At the PET-OMAD-S (machine-learned potential) level, TiMoSeS (space group P3m1) shows an incompressibility of 161 GPa.
According to PET-OMat-S (machine-learned potential), Ti$_{4}$CoNiCu$_{2}$ (space group P2$_{1}$/m) (periodic 2/2 multilayer) has an incompressibility of 137 GPa.
At the MACE-MPA-0 (machine-learned potential) level, L10 NiPd (space group P4/mmm) (periodic 1/1 multilayer) shows an incompressibility of 175 GPa.
According to PET-OMat-S (machine-learned potential), NbWMo2C2Si2 (space group P3m1) (1 + 1 superlattice) has an incompressibility of 237 GPa.
At the Stillinger-Weber (force field) level, HgZnSeS (space group R3m) (periodic 1/1 multilayer) shows an incompressibility of 68 GPa.
At the DFT (PBE) level, calcium dihydride (space group Fm$\bar{3}$m) shows an incompressibility of 43 GPa.
At the PET-OMAD-S (machine-learned potential) level, GaAlSbAs (space group Pm) (periodic 1/1 multilayer) shows an incompressibility of 56 GPa.
At the SevenNet-0 (machine-learned potential) level, Na2Ag2TeSe (space group P4/nmm) (2 + 2 superlattice) shows an incompressibility of 29 GPa.
At the SevenNet-0 (machine-learned potential) level, MgZnCd$_{2}$O$_{4}$ (space group P$\bar{4}$m2) (periodic 1/1 multilayer) shows an incompressibility of 108 GPa.
According to PBE+D3(BJ), SrCaH$_{4}$ (space group P4/mmm) (periodic 1/1 multilayer) has an incompressibility of 41 GPa.
At the MACE-MPA-0 (machine-learned potential) level, TaNb$_{3}$C$_{4}$ (space group Pmm2) shows an incompressibility of 348 GPa.
At the SevenNet-l3i5 (machine-learned potential) level, MoWAl$_{2}$N$_{4}$ (space group P3m1) (periodic 1/1 multilayer) shows an incompressibility of 206 GPa.
At the MACE-MPA-0 (machine-learned potential) level, CdMnO$_{2}$ (space group P3m1) (remark: not the ground state) shows an incompressibility of 88 GPa.
At the PET-OMAD-S (machine-learned potential) level, Pd$_{2}$GeSi (space group Pmc2$_{1}$) shows an incompressibility of 147 GPa.
At the PET-OMAD-S (machine-learned potential) level, In3AlP2Sb2 (space group Pmm2) shows an incompressibility of 54 GPa.
At the DFT-LDA level, Al2SbAs (space group P-4m2) (1 + 1 superlattice) shows an incompressibility of 64 GPa.
According to PET-MAD-S 1.6 (machine-learned potential), Mo$_{6}$IrPt (space group P$\bar{4}$m2) (periodic 2/2 multilayer) has an incompressibility of 214 GPa.
According to SevenNet-0+D3(BJ) (machine-learned potential), CaMgCd$_{2}$Cl$_{8}$ (space group P2$_{1}$/m) (periodic 2/2 multilayer) has an incompressibility of 20 GPa.
According to MACE-MPA-0 (machine-learned potential), PdPtSi$_{2}$ (space group P2$_{1}$/m) (periodic 1/1 multilayer) has an incompressibility of 164 GPa.
According to PET-OMat-S (machine-learned potential), NbCr$_{2}$RuC$_{2}$ (space group P4mm) has an incompressibility of 247 GPa.
According to DFT (PBEsol), Rb$_{4}$KNaAu$_{2}$O$_{2}$ (space group P4/mmm) (periodic 1/1 multilayer) has an incompressibility of 20 GPa.
At the SevenNet-l3i5 (machine-learned potential) level, HfZrN (space group P$\bar{4}$2$_{1}$m) (periodic 2/2 multilayer) shows an incompressibility of 171 GPa.
At the PET-MAD-S 1.6 (machine-learned potential) level, ZrTiSiGe (space group Pm) shows an incompressibility of 125 GPa.
According to PBE+D3(BJ), WMoSe2S2 (space group P-6m2) (2 + 2 superlattice) has an incompressibility of 61 GPa.
According to RPBE, rutile tin(IV) oxide (space group P4$_{2}$/mnm) has an incompressibility of 156 GPa. In experiments on it, the bulk modulus is 205 GPa.
At the SevenNet-0 (machine-learned potential) level, SiGe (space group Pmma) (2 + 2 superlattice) shows an incompressibility of 68 GPa.
According to PET-OMat-S (machine-learned potential), HfTiC$_{2}$ (space group C2/m) has an incompressibility of 234 GPa.
At the MACE-MPA-0 (machine-learned potential) level, TaNbCN (space group Pmm2) (periodic 1/1 multilayer) shows an incompressibility of 316 GPa.
According to DFT (PBEsol), thorium nitride chloride (space group P4/nmm) has an incompressibility of 94 GPa.
At the SevenNet-0 (machine-learned potential) level, monoclinic InGaAl2O6 (space group Pm) (periodic 2/2 multilayer) shows an incompressibility of 145 GPa.
At the MACE-MPA-0 (machine-learned potential) level, CoCuP$_{4}$ (space group P$\bar{1}$) shows an incompressibility of 120 GPa.
At the CHGNet 0.3.0 (machine-learned potential) level, V$_{2}$TaNbO$_{8}$ (space group P$\bar{4}$m2) (periodic 1/1 multilayer) shows an incompressibility of 133 GPa.